Pd2B (Pnnm), -3.6% biaxial strain in the (100) plane, other dimensions held; DFT (LDA); electronic density of states near the Fermi level (within about 0.2 eV) 0.249 states/eV per atom